Simulation summary

Task: estimate the HSE12 result for ScV3O4Cl4 (space group Fmm2, No. 42) (remark: doubtful: it includes the strain energy of another functional's geometry).
Answer: energy of mixing from ScOCl and VOCl in the Pmmn structure 6.614 meV/atom